Calculated properties

BAl<sub>3</sub>P<sub>3</sub>Sb in Amm2 by SOGGA (remark: without LO-TO splitting) -> highest phonon wavenumber at q = 0 (without LO–TO splitting) 620 cm^-1
KLiS in P-6m2 by r2SCAN -> average volume per atom 23 Å3/atom